DFT results

r²SCAN+SOC predicts that a Hf dopant on a Ti site (site 2 of 2) in C<sub>3</sub>Ti<sub>3</sub>V (space group Cmcm) (1 in 12) (remark: doubtful: it includes the strain energy of another functional's geometry) has a substitutional energy of 0.10 eV. HSE06 hybrid DFT gives a (110)-oriented surface of Ni<sub>5</sub>Pt<sub>4</sub> (space group C2/m) (10.0 Å film) a theoretical band gap E<sub>g</sub> of 0.00 eV. WC gives a (110)-oriented surface of PtV (space group P4/mmm) (9.4 Å film) a DOS within ~0.2 eV of E<sub>F</sub> of 1.085 states/eV per atom. TM gives a Bi dopant on a S site (next to 4 Cd) in CdHgS<sub>2</sub> (space group P3m1) (1 in 16) (remark: doubtful: it includes the strain energy of another functional's geometry) a substitutional energy of 2.89 eV. HSE06 hybrid DFT gives the (110) surface of CrIr2Zn (space group P4/mmm) (7.7 Å film) a DOS within ~0.2 eV of E<sub>F</sub> of 0.481 states/eV per atom. r2SCAN meta-GGA predicts that a (100)-oriented surface of GaIn<sub>3</sub>N<sub>5</sub>Sc (space group Imm2) (3.4 Å film) (remark: doubtful: the cells may differ in a second way, such as a distortion that only some of them made, so their differences needn't come from the stated change) has an electron affinity of 3.69 eV. HSE06 hybrid DFT gives a (010)-oriented surface of Au<sub>4</sub>Pd<sub>3</sub> (space group Immm) (9.8 Å film) a workfunction of 5.12 eV. r2SCAN meta-GGA predicts that an Au dopant on a Pt site (next to 12 Pt) in Pt<sub>3</sub>Ru<sub>2</sub> (space group R-3m) (1 in 21) has a DOS within ~0.4 eV of E<sub>F</sub> of 0.999 states/eV per atom. DFT (PBEsol) predicts that C<sub>4</sub>HfSiTi<sub>2</sub> (space group P3m1) has a m<sub>h</sub>* (harmonic average over directions) of 1.045 mₑ, a Voigt–Reuss–Hill shear modulus of 56.39 GPa, a Hill Young's modulus E<sub>H</sub> of 152.5 GPa, an elastic modulus C<sub>11</sub> of 273.5 GPa and an elastic modulus C<sub>12</sub> of 133.7 GPa. HSE06 hybrid DFT predicts that a Fe dopant on a Ni site (13-fold site) in NNi<sub>8</sub> (space group Fm-3m) (1 in 32) (remark: doubtful: the cells may be in different spin or electronic states, so their differences needn't come from the stated change) has a net μ<sub>spin</sub> per cell of 23.07 μ_B and a maximum site-projected spin moment of 3.308 μ_B. HSE06 hybrid DFT predicts that BeCu<sub>3</sub>S<sub>4</sub> (space group P-43m) has a theoretical band gap E<sub>g</sub> of 0.00 eV. r2SCAN meta-GGA predicts that an Al dopant on a Ge site (9-fold site) in Ca<sub>5</sub>Ge<sub>3</sub> (space group I4/mcm) (1 in 12) has a substitutional energy of 1.69 eV. mBEEF gives a Zr dopant on a Sb site (6-fold site) in Sb<sub>4</sub>Te<sub>3</sub> (space group R-3m) (1 in 16) (remark: doubtful: it includes the strain energy of another functional's geometry) a substitutional energy of -1.71 eV. DFT-LDA predicts that Al substituting for Ge (4-fold site) in Ca2Pd4SnGe3 (space group C222) (1 in 9) (remark: doubtful: it includes the strain energy of another functional's geometry) has a substitutional energy of -0.55 eV. PET-OMat-S+D3(BJ) (machine-learned potential) predicts that CdIn<sub>7</sub>Se<sub>8</sub> (space group P-6m2) (close pair) has a binding energy E<sub>b</sub> of the defect pair (negative for attraction) of 0.024 eV. DFT (PBEsol) predicts that Co<sub>2</sub>Cu<sub>3</sub>Zr<sub>3</sub> (space group P-62m) has an enthalpy of formation of -0.22 eV per atom. r2SCAN meta-GGA predicts that a Te dopant on a Cl site in Cl<sub>2</sub>SiSr<sub>3</sub> (space group C2/m) (1 in 10) has a lattice parameter a of 7.659 Å, a b-axis length of 13.74 Å, a c lattice constant of 4.466 Å, a ⟨d<sub>NN</sub>⟩ (dopant site, 6-fold coordination) of 3.249 Å and a volume change per atom of 1.452 %. r²SCAN+rVV10 gives a (100)-oriented surface of Al<sub>2</sub>Ni<sub>3</sub> (space group Fdd2) (4.2 Å film) a DOS within ~0.2 eV of E<sub>F</sub> of 0.879 states/eV per atom. r²SCAN+D3(BJ)-ATM predicts that neutral Ga on the Al site (site 5 of 5) in Al<sub>5</sub>As<sub>4</sub>GaP<sub>2</sub> (space group P3m1) (48-atom cell, from the pure elements) has a ΔE<sub>f</sub> of 0.42 eV. PET-MAD-S 1.6 (machine-learned potential) gives Ba2PdPH (space group P21/m) a mean atomic volume of 25.3 Å3/atom. r²SCAN+rVV10 predicts that Zn substituting for Si (site 2 of 2) in SiO2 (space group Ibam) (1 in 12) has a net μ<sub>spin</sub> per cell of 2 μ_B and a maximum site-projected spin moment of 0.426 μ_B. Hartree-Fock predicts that a N dopant on an O site (site 5 of 6) in Hf<sub>3</sub>O<sub>12</sub>Sr<sub>4</sub>Ti (space group P-1) (1 in 24) (remark: doubtful) has a theoretical maximum gap around the Fermi energy of 11.37 eV. HSE06 hybrid DFT gives the (110) surface of FeNi5 (space group P4/mmm) (3.5 Å film) (remark: doubtful: it includes the strain energy of another functional's geometry) a γ<sub>surf</sub> of 1.65 J/m^2. TPSS gives a W dopant on a Ga site in α-silver gallium oxide (1 in 7) (remark: doubtful: the moment doesn't fit the electron count, so bands are partly filled on this k-mesh) a net μ<sub>spin</sub> per cell of 2.344 μ_B and a maximum site-projected spin moment of 1.740 μ_B.